Calculated properties

Calculations on GeRe2O6 (P-31m) with DFT (r2SCAN) yield a density ρ of 10.16 g/cm3, a formation energy ΔE$_{cp}$ relative to the most competing phases of 44 meV per atom and a cohesive energy per atom of 5.66 eV atom⁻¹.
Calculations on HfTaN$_{3}$ (Pnma, No. 62) with HSE06+D3 yield a density ρ of 13.13 g/cm3 and a formation energy ΔE$_{cp}$ relative to the most competing phases of 30 meV per atom.
In experiments on LuPO4 (I41/amd), the density is 6.5 g/cm³ (single crystal, Ce-activated). Calculations on LuPO$_{4}$ (lutetium phosphate) (P6$_{2}$22, No. 180) with DFT (r2SCAN) yield a density ρ of 5.45 g/cm3, a formation energy ΔE$_{cp}$ relative to the most competing phases of 67 meV per atom and a cohesive energy per atom of 6.34 eV atom⁻¹.
Measurements on SiS2 (Ibam) find a cohesive energy of 4.21 eV per atom (heats of formation). Measurements on SiS2 (orthorhombic, Ibam) find a density of 2.02 g/cm³. Calculations on SiS2 (I213) with DFT (r2SCAN) yield a density ρ of 1.79 g/cm3, a formation energy ΔE$_{cp}$ relative to the most competing phases of 30 meV per atom and a cohesive energy per atom of 4.26 eV atom⁻¹.
Measurements on RuO4 (C2/c) find a density of 3.29 g/cm³ (monoclinic, relative density). With optB86b-vdW, we obtain for RuO$_{4}$ (ruthenium tetroxide) (C2/c, No. 15) a density ρ of 3.55 g/cm3 and a formation energy ΔE$_{cp}$ relative to the most competing phases of 16 meV per atom.
With DFT (r2SCAN), we obtain for Cs$_{2}$Cd$_{3}$Se$_{3}$S (C2, No. 5) (without spin polarization) a density ρ of 4.98 g/cm3 and a cohesive energy per atom of 2.74 eV atom⁻¹.
With DFT (r2SCAN), we obtain for TmSiO (P6$_{3}$mc, No. 186) a density ρ of 7.18 g/cm3 and a formation energy ΔE$_{cp}$ relative to the most competing phases of 35 meV per atom.
In the lab, TeO2 (P41212) shows a cohesive energy of 241.8 kcal/mol. In the lab, TeO2 (phase not stated) shows a density of 5.91 g/cm³ (one of two forms listed, form not named). With DFT (r2SCAN), we obtain for TeO$_{2}$ (tellurium dioxide) (P3$_{2}$21, No. 154) a density ρ of 5.60 g/cm3, a formation energy ΔE$_{cp}$ relative to the most competing phases of -61 meV per atom and a cohesive energy per atom of 3.71 eV atom⁻¹.
Calculations on Mg$_{3}$B$_{2}$O$_{2}$ (R$\bar{3}$m, No. 166) with rev-vdW-DF2 yield a density ρ of 3.14 g/cm3, a formation energy ΔE$_{cp}$ relative to the most competing phases of 30 meV per atom and an electronic DOS g(E$_{F}$) of 0.11 per eV per atom.
With DFT (r2SCAN), we obtain for CdSiSb2 (I-42d) a density ρ of 5.26 g/cm3, a formation energy ΔE$_{cp}$ relative to the most competing phases of 61 meV per atom and a cohesive energy per atom of 2.70 eV atom⁻¹.
Calculations on Ca2RuC18H18Br6 (P-3) with r2SCAN+rVV10 yield a density ρ of 2.79 g/cm3, a formation energy ΔE$_{cp}$ relative to the most competing phases of 68 meV per atom and a cohesive energy per atom of 4.85 eV atom⁻¹.
With DFT (r2SCAN), we obtain for CuZnSe$_{2}$ (P3m1, No. 156) a density ρ of 5.57 g/cm3, a formation energy ΔE$_{cp}$ relative to the most competing phases of 20 meV per atom, a cohesive energy per atom of 3.11 eV atom⁻¹ and an electronic DOS g(E$_{F}$) of 0.42 per eV per atom.
In experiments on LiCoO2 (layered rhombohedral, R-3m), the density is 5.05 g/cm³. With DFT (r2SCAN), we obtain for spinel-like lithium cobalt oxide a density ρ of 5.14 g/cm3, a formation energy ΔE$_{cp}$ relative to the most competing phases of -51 meV per atom and a cohesive energy per atom of 4.75 eV atom⁻¹.
With DFT (r2SCAN), we obtain for TbNbO$_{4}$ (terbium niobate) (P2/c, No. 13) a density ρ of 7.10 g/cm3 and a formation energy ΔE$_{cp}$ relative to the most competing phases of -116 meV per atom.
With DFT (r2SCAN), we obtain for LiGaTi$_{2}$O$_{6}$ (Cm, No. 8) a density ρ of 4.14 g/cm3, a formation energy ΔE$_{cp}$ relative to the most competing phases of 71 meV per atom and a cohesive energy per atom of 5.90 eV atom⁻¹.
Calculations on NdHf$_{3}$S$_{6}$ (Cmcm, No. 63) with r2SCAN+rVV10 yield a density ρ of 6.47 g/cm3, a formation energy ΔE$_{cp}$ relative to the most competing phases of 50 meV per atom and an electronic DOS g(E$_{F}$) of 0.43 per eV per atom.
Calculations on Sr$_{8}$BiSb$_{3}$Se$_{2}$ (C2, No. 5) with r2SCAN+rVV10 yield a density ρ of 5.03 g/cm3, a formation energy ΔE$_{cp}$ relative to the most competing phases of 13 meV per atom and a cohesive energy per atom of 3.82 eV atom⁻¹.
Calculations on Mn4FeS5 (C2/m) with DFT (r2SCAN) yield a density ρ of 4.01 g/cm3, a formation energy ΔE$_{cp}$ relative to the most competing phases of 119 meV per atom, a cohesive energy per atom of 4.12 eV atom⁻¹ and an electronic DOS g(E$_{F}$) of 0.41 per eV per atom.
With DFT (r2SCAN), we obtain for Mn$_{3}$CoB$_{4}$ (Cmc2$_{1}$, No. 36) a density ρ of 6.74 g/cm3, a formation energy ΔE$_{cp}$ relative to the most competing phases of 35 meV per atom, a cohesive energy per atom of 5.29 eV atom⁻¹ and an electronic DOS g(E$_{F}$) of 0.39 per eV per atom.
With DFT (r2SCAN), we obtain for ZnGa$_{2}$GeN$_{4}$ (Pc, No. 7) a density ρ of 6.10 g/cm3, a formation energy ΔE$_{cp}$ relative to the most competing phases of 7 meV per atom and a cohesive energy per atom of 4.26 eV atom⁻¹.
With r2SCAN+rVV10, we obtain for NaMgN (R3m, No. 160) a density ρ of 2.25 g/cm3, a formation energy ΔE$_{cp}$ relative to the most competing phases of 209 meV per atom and a cohesive energy per atom of 2.94 eV atom⁻¹.
With DFT (r2SCAN), we obtain for Mg$_{3}$Zr$_{12}$N$_{16}$ (R$\bar{3}$m, No. 166) a density ρ of 6.22 g/cm3, a formation energy ΔE$_{cp}$ relative to the most competing phases of 17 meV per atom, a cohesive energy per atom of 6.63 eV atom⁻¹ and an electronic DOS g(E$_{F}$) of 0.15 per eV per atom.
With r2SCAN+rVV10, we obtain for MgPdO3 (R-3) a density ρ of 5.70 g/cm3, a formation energy ΔE$_{cp}$ relative to the most competing phases of 10 meV per atom and a cohesive energy per atom of 4.50 eV atom⁻¹.
Calculations on CsCuTe$_{2}$S$_{2}$ (P2$_{1}$2$_{1}$2$_{1}$, No. 19) with DFT (r2SCAN) yield a density ρ of 4.43 g/cm3, a formation energy ΔE$_{cp}$ relative to the most competing phases of 57 meV per atom and a cohesive energy per atom of 2.99 eV atom⁻¹.